Computed values

In7As3Sb4 in R3; HSE06 hybrid DFT; computed minimum direct energy gap: 0.250 eV
tetragonal TiFe4Al8 intermetallic in No. 139, at 5 GPa; GGA-PBEsol; polycrystalline transverse sound velocity: 4.607 km s⁻¹; θ_D from elastic constants: 645.9 K